Simulation summary

compound & system & theory & shortest adsorbate-to-substrate C–Mo bond distance [angstrom] & shortest adsorbate-to-substrate H–Mo bond distance [angstrom] & longest C-H bond length in the adsorbate [angstrom] \\
\hline
CH2 on CO-precovered Mo(110) (12.5 CO/nm²) & in-plane cell area 1.12 nm² & rev-vdW-DF2 & 2.12 & 2.02 & 1.15 \\